Calculated properties

| formula | space group | method | result |
|---|---|---|---|
| Hf3PdAu2Al3 | P-62m | r²SCAN | elastic constant (C11) 241 GPa; elastic constant (C12) 102 GPa; elastic constant (C13) 119 GPa; elastic constant (C33) 240 GPa; elastic constant (C44) 100 GPa |
| C16H18Cu3N2O18P4 | P-1 | r²SCAN+rVV10 | elastic constant (C11) 27.3 GPa; elastic constant (C12) 29.6 GPa; elastic constant (C13) 28.5 GPa; elastic constant (C22) 77.1 GPa; elastic constant (C23) 27.9 GPa; elastic constant (C33) 68.0 GPa |
| Sc4SbSe2S | P2/m | r²SCAN | elastic constant (C11) 142 GPa; elastic constant (C12) 46.9 GPa; elastic constant (C13) 59.9 GPa; elastic constant (C22) 144 GPa; elastic constant (C23) 61.1 GPa; elastic constant (C33) 138 GPa |
| HfTa2Si2 | P4/mbm | r²SCAN | elastic constant (C11) 397 GPa; elastic constant (C12) 91.8 GPa; elastic constant (C13) 125 GPa; elastic constant (C33) 331 GPa; elastic constant (C44) 141 GPa; elastic constant (C66) 126 GPa |
| TiGeO4 | Cmmm | r²SCAN | elastic constant (C11) 486 GPa; elastic constant (C12) 1.9 GPa; elastic constant (C13) 199 GPa; elastic constant (C22) 523 GPa; elastic constant (C23) 128 GPa; elastic constant (C33) 546 GPa |
| RuS2 | Pnnm | r²SCAN | elastic constant (C11) 285 GPa; elastic constant (C12) 60.9 GPa; elastic constant (C13) 140 GPa; elastic constant (C22) 423 GPa; elastic constant (C23) 65.6 GPa; elastic constant (C33) 314 GPa |
| rock-salt AmP | - | r²SCAN | elastic constant (C11) 178 GPa; elastic constant (C12) 15.9 GPa; elastic constant (C44) 33.4 GPa |
| ScCr2VO6 | R3 | r²SCAN+U | elastic constant (C11) 357 GPa; elastic constant (C12) 164 GPa; elastic constant (C13) 153 GPa; elastic constant (C33) 306 GPa; elastic constant (C44) 110 GPa; elastic constant (C14) -5.6 GPa |
| Y2MgHfO6 | R3 | r²SCAN | elastic constant (C11) 283 GPa; elastic constant (C12) 132 GPa; elastic constant (C13) 74.7 GPa; elastic constant (C33) 172 GPa; elastic constant (C44) 72.0 GPa; elastic constant (C14) 10.5 GPa |
| Nb15Mo | Cmmm | r²SCAN | elastic constant (C44) 61.8 GPa; elastic constant (C55) 12.3 GPa; elastic constant (C66) 6.0 GPa |
| Y2Ni | C2/m | r²SCAN | elastic constant (C46) -1.3 GPa |
| Ca2InGa6 | P-3m1 | r²SCAN | elastic constant (C11) 88.1 GPa; elastic constant (C12) 40.1 GPa; elastic constant (C13) 36.4 GPa; elastic constant (C33) 109 GPa; elastic constant (C44) 22.5 GPa; elastic constant (C14) -10.9 GPa |